We ran r2SCAN+rVV10 on CF$_4$ on the bare Ta-terminated θ-TaN(0001) surface (1.12 intact molecules per nm²) (remark: the surface is metastable, as it has a lower form) and found that its closest-contact distance between adsorbate F and surface Ta atoms not bonded to each other is 3.59 Å and its largest change in C-F bond length on adsorption is -0.002 Å.